Calculated properties

| Crystal | Space group | System | Theory | Result |
|---|---|---|---|---|
| NaZn2AlTe4 | I-4 | - | r²SCAN | theoretical density 4.60 g/cm3; ΔE vs. competing phases 66 meV atom⁻¹; cohesive energy of the solid 2.72 eV/atom |
| Na2Ba3O4 | R-3m | - | G0W0@r²SCAN | calculated G₀W₀ gap 4.43 eV |
| Ca3Nb4O12Cl2 | C2/c | (100) surface plane | r²SCAN | ionization potential 8.36 eV |
| NaTlV2O4(PO4)2 | P-1 | - | HSE | magnetic moment 0.00 μB/atom |